formula	symmetry	case	functional	remark	result	observed
tetragonal NbCrN	P4/nmm	neutral Cr on the Nb site (Cr_Nb), 24-atom supercell, elemental reference states	GGA-PBE	-	formation energy E_f 1.73 eV	-
tetragonal CrB	I41/amd	(110) surface, 4.1 Å film	r2SCAN+rVV10	doubtful	DOS within ~0.2 eV of EF 0.628 states/eV per atom	-
trigonal Ga2NP	P3m1	-	WC	-	DOS within ~0.4 eV of EF 0.078 states/eV per atom	-
tetragonal Mg2SiGeAs4	I-4	-	SevenNet-0 (machine-learned potential)	-	shear modulus (VRH average) 16.88 GPa; E_VRH 45.78 GPa; maximum zone-centre vibrational frequency of the computational cell 337.3 cm^-1; ΔE_mix vs. I-42d MgGeAs2 and I-42d MgSiAs2 1.029 meV per atom; VRH Poisson's ratio 0.356; speed of sound (longitudinal, polycrystalline) 4.480 km/s	-
tetragonal Ge2Si5C	I-4	-	GGA-PBE	-	unit-cell parameter a 5.262 Å; lattice parameter c 10.37 Å; D_calc 3.442 g cm⁻³; mean nearest-neighbour distance 2.118 Å; min. internuclear distance 1.953 Å	-
orthorhombic YScAl2N4	Pmmm	-	PBE+D2	-	average volume per atom 11.1 A^3/atom	-
Al3PAsSb	P3m1	Si substituting for Al (next to 3 As and 1 Sb), 8.33% Si	GGA-PBEsol	doubtful	net magnetic moment of the simulation cell (spin only) 0.443 Bohr magnetons; highest spin magnetic moment among all atomic sites 0.057 Bohr magnetons	-
zinc-blende SiGe	F-43m	-	DFT-LDA	-	computed bandgap energy 0.48 eV	Si0.5Ge0.5 (alloy, amorphous): optical gap = 1.43 eV (film, hydrogenated a-Si,Ge:H, about 50 at.% Ge, magnetron sputtered, Tauc plot)
HgGeBr6	-	two-dimensional (2D) nanosheet	GGA-PBEsol	-	VBM depth below vacuum 6.78 eV	-
monoclinic ZrTiSi2O8	Pm	-	rSCAN	doubtful	electron effective mass m* 2.75 m_0	-
cubic Ca6BiSiN2	Fm-3m	neutral Bi on the Si site (Bi_Si), periodic cell with 40 atoms	r2SCAN+rVV10	-	DOS within ~0.4 eV of EF 0.377 states/eV per atom	-
trigonal PbCa2F6	P-3m1	-	GGA-PBEsol	-	unit-cell parameter a 3.951 Å; lattice parameter c 9.696 Å; D_calc 5.085 g cm⁻³; mean nearest-neighbour distance 2.351 Å; min. internuclear distance 2.299 Å	-
cubic MoCo2	Fd-3m	-	r²SCAN	-	computed bandgap energy 0.00 eV	-
monoclinic SnPtSe4	P2/m	Sb replacing Se (Sb_Se) (next to 1 Pt and 2 Sn), on 1 of 16 sublattice sites	GGA-PBEsol	doubtful: it includes the strain energy of another functional's geometry	substitutional energy 0.86 eV	-
trigonal K3NaSe2O6	P-3	-	DFT-LDA	-	computed bandgap energy 4.30 eV	-
hexagonal ZrMoN2	P-6m2	(11-20) face, 8.9 Å thick film	r²SCAN	-	work function Φ 3.73 eV	-